Simulation summary

Task: estimate the LAK on r2SCAN geometries result for an O atom (bonded to 1 In, 1 Ga and 1 Zn; 3.34 Å from the defect) at an O vacancy holding one H (charge -1; as H on metal; the missing O was bonded to 4 In; nearest metals In at 1.9 Å, In at 2.0 Å, In at 2.5 Å, In at 2.7 Å and Ga at 3.6 Å) in a-InGaZnO$_4$ (low density, 5.53 g/cc) (remark: such values missed their lab check; a learned potential made the glass; metals trap two of the electrons, and in HSE06 such forms are almost never as stable as charge +1; includes a lasting rearrangement of the glass).
Answer: ¹⁷O quadrupolar coupling constant C_Q 5.22 MHz